Calculated properties

BEEF-vdW on rev-vdW-DF2 geometries gives an ordered monolayer of the phosphonic acid C6H2F5O3P (R-PO(OH)2 → RPO3H* + H*, R = pentafluorophenyl, H* on a surface anion) on bare monoclinic ZrO2(-111) (remark: not checked against measurements; a small difference, which magnifies errors; at one density or more, protons moved, so the layer isn't quite the equation's product) an energy change per molecule added on taking the packing density from 2.25 to 3.38 per nm² (negative if energy is released) of -2.2 eV.
optB88-vdW//rev-vdW-DF2 gives the reaction SiHOC(CH3)(CHC(CH3)(O))* → acac* + SiH* on Sc/Si-terminated ScSi(010) (axes c < a < b) (acac: acetylacetonate) (remark: the same calculation in rev-vdW-DF2 missed its lab check) an activation barrier relative to the adsorbed reactant of 0.38 eV.
PBEsol on HSE06 geometries gives an yttrium–yttrium defect pair (Y<sub>Zr</sub>–Y<sub>Zr</sub>) in zircon-type ZrSiO<sub>4</sub> (charge -1, spin 1/2, about Cs symmetry, nucleus: O with 1 Si at 1.61 Å, 1 Y at 2.23 Å and 1 Zr at 2.23 Å, 2.97 Å from the atom with the most spin, mean of 2 alike) (remark: the sign means little, as η is near 1) a ¹⁷O nuclear quadrupole coupling e²Qq/h of -2.20 MHz.
HSE06 ΔSCF on r2SCAN+rVV10 geometries gives a Si atom (bonded to 4 Cl, and to N of the surface) of intact adsorbed SiCl4 on Si(100)(2×1) with 0.5 ML NH<sub>2</sub> and 0.5 ML H paired on each dimer, with NH<sub>2</sub> confined to one side of the row (adsorption density 0.85 nm⁻²) (remark: not checked against measurements; less sure, as electrons probably drifted into a level that the hole pulls down) a ΔE<sub>B</sub>(Si 2p3/2) relative to Si bound to 4 Cl in SiCl<sub>4</sub>(g) of -2.61 eV.
rev-vdW-DF2 gives the band of the bend of CH bonded to two C and Ru (mixed with the C-C stretch of CH bonded to two C and Ru; the highest in wavenumber of 5 such; 2 modes per cell) at the reacting site before the step O-Ru(C5H5)* + H2O + H2O → O-Ru(OH)* + CpH + H2O (earlier: RuCp2 binds at O-H and loses Cp as CpH) on alpha-cristobalite SiO<sub>2</sub> (101) surface carrying 4.9 × 10¹⁴ single silanols/cm² (cell covering 1.6 square nanometres) (remark: not checked against measurements) an integrated IR absorption intensity per cell, polarised along the surface normal of 0.7 km/mol.
DD-PBE0 on HSE06 geometries gives an aluminum–aluminum defect pair (Al<sub>Si</sub>–Al<sub>Si</sub>) in 4H-SiC [P6<sub>3</sub>mc] (4H, charge -1, S = 1/2, two hexagonal Si sites, approx. Cs symmetry) a total spin population on the Al atoms of 0.06 electrons, a total spin population on the C atoms of 0.92 electrons and a total spin population on the Si atoms of 0.02 electrons.
LAK on r2SCAN geometries predicts that an O atom (bonded to 3 Ga; 2.84 Å from the defect) (the higher in coupling of 2 such) at an O vacancy with two H 3.9 and 4.1 Å away (charge 0; as two H on metals; the missing O was bonded to 3 Ga; the metals nearest to the vacant site are Ga at 2.1 Å, Ga at 2.1 Å, Ga at 2.8 Å, Ga at 2.9 Å and Ga at 2.9 Å) in amorphous In-Ga-O with In:Ga = 1:5 (remark: such values missed their lab check; a learned potential made the glass; includes a lasting rearrangement of the glass) has a NQCC C_Q for ¹⁷O of 4.69 MHz.
r2SCAN+rVV10 predicts that the band of the Mo-Cl stretch of Cl bonded to Mo (one mode per cell) at the reacting site after the step MoO2Cl2 → MoO2Cl* + Cl* on bare Rh(111) surface (cell covering 1.0 square nanometres) (remark: the product may have lower forms) has an average length of the bonds undergoing the stretching vibration of 2.263 Å and an axial component of the bond's Cartesian interatomic force constant of 14.2 eV/Å².
DD-r2SCAN predicts that a bromine atom occupying an oxygen lattice site in β-Ga<sub>2</sub>O<sub>3</sub> [C2/m] (3-fold Ga-coordinated O site, mean distance 1.91 Å, total magnetic moment 1 μB for q = +2 and 0 μB for q = +1) (remark: one charge is never the lowest (negative U)) has a double donor level (2+/1+) above E<sub>v</sub> of 0.92 eV and a double donor level (2+/1+) below E<sub>c</sub> of 4.62 eV.
a mean-field microkinetic model on r2SCAN+rVV10//rev-vdW-DF2 (worse than guessing on published processes) gives Ru-on-Ru(10-11) thermal ALD with the Ru(dmpd)2 half-cycle followed by the O<sub>3</sub> half-cycle (doses: 10 Pa for 2 s then 100 Pa for 10 s, with 5 s purges, dmpd: 2,4-dimethylpentadienyl) (remark: this model missed its lab check; the model has no sink for the precursor's carbon, so any that stays limits growth; saturation is unsure, as dense layers rebuild the surface; self-limited growth, with solid RuO2 favoured) a net Ru deposition per ALD cycle at 200 °C of 1.2 atoms/nm².
DFT-r2SCAN predicts that AlAs [F-43m] (under a constant hydrostatic tension of 2 GPa, in tension along [100], other stresses relaxed, stress and strain counted from the hydrostatic state) has a volume change at 1% tensile strain of 0.4 %, a volume change at 2.5% tensile strain of 1.0 %, a volume change at 5% tensile strain of 2.1 %, a volume change at 7.5% tensile strain of 3.4 %, a volume change at 10% tensile strain of 4.6 % and a volume change at 12.5% tensile strain of 6.2 %.
HSE06 + transition-state theory with a kT/h prefactor predicts that a threefold-coordinated Ga atom with one dangling bond and three As neighbours, near the interface between HfO<sub>2</sub> and GaAs(110) (1.0 Å into the GaAs from interface 2, the lower (110) face of GaAs against HfO2, total charge 0, reaction: Ga• + HCl → Ga-Cl + H) (remark: one path at one site in one model; the released atom ends up bonded, not free; an end point may not be fully relaxed; not checked against measurements) has a log10 k<sub>f</sub> (k<sub>f</sub> in s⁻¹, ZPE-corrected) at 125 °C of 9.9, a log10 k<sub>f</sub> (k<sub>f</sub> in s⁻¹, ZPE-corrected) at 400 °C of 11.3, a decadic logarithm of the ZPVE-corrected rate constant of the reverse reaction in s⁻¹ at 125 °C of -3.0 and a decadic logarithm of the ZPVE-corrected rate constant of the reverse reaction in s⁻¹ at 400 °C of 3.7.
DFT-PBEsol gives Mn substituting for Co at the coincidence interface of Si-terminated CoSi2(111) with N-terminated wurtzite AlN(000-1) (one solute atom per 1.10 nm², matched at 9:13 surface cells, rotated by 13.9°, AlN strained by 0.7% and 0.7%) (remark: not checked against measurements; an idealized interface, with no sites tried inside the AlN) a segregation energy at the most stable site, relative to a substitutional site in bulk CoSi<sub>2</sub> (negative = favorable segregation) of -1.07 eV.
TASK on r2SCAN geometries gives hexagonal GaN (P63mc) with In substituting for 6.25% of the Ga atoms (2.7×10²¹ cm⁻³) (periodically doped with neutral impurities, r2SCAN cell parameters from before doping, excluding SOC) (remark: the same calculation in HSE06 missed its lab check) a calculated E<sub>g</sub>(doped) − E<sub>g</sub>(undoped), taken between host-like band edges of -0.156 eV.
r2SCAN+rVV10 predicts that the reaction CoCp(CO)2 → Co(C5H5)(CO)* + CO* (dissociative adsorption) on bare Cu(100) (1.01 nm² cell) (remark: not checked against measurements) has a ΔE<sub>rxn</sub> from the separated reactants to the product of -2.01 eV.
ωB97M-V/SMD//B3LYP-D4 gives the intermediate in the aqueous cleavage of the Si-O bond of Si(OH)2-O in the ring Si(OH)2O(SiH2O)2 (a cluster model of strained SiO2) by HO2⁻ (keeping its O-O bond) (3 further explicit waters, etchant at 1 mol/L, associative path; at this point: adduct) a Wiberg bond index of the Si–O bond to the leaving group of 0.55, an IAO partial charge of the central Si of 1.85 e and a leaving-oxygen IAO charge of -1.04 e.